Computed values

[HISS] Ag₃Si (Pmm2): mean atomic volume = 16.9 Å³ per atom
[DFT-r2SCAN] Hf₃Sr₂S₈ (C2/m), at 2 gigapascals: mean atomic volume = 24.7 Å³ per atom
[EAM (force field)] Ti2Mo (Cmcm) (remark: doubtful: it relaxed to a cell whose proportions differ from the given one's by over 8%): mean atomic volume = 16.9 Å³ per atom
[DFT-PBEsol] AlIn₄PSb₄ (R3m): mean atomic volume = 31.6 Å³ per atom
[DFT-r2SCAN] HfMnH₆ (R3̄m): mean atomic volume = 6.6 Å³ per atom
[DFT (LDA)] CsHO (Cmc2₁), (001) in-plane biaxial strain of +3%: mean atomic volume = 16.7 Å³ per atom
[DFT-r2SCAN] LaAu2In2 (I4/mmm): mean atomic volume = 24.0 Å³ per atom
[PET-OMat-S (machine-learned potential)] Ga2Al3P5 (I-4m2), at 3 GPa: mean atomic volume = 20.2 Å³ per atom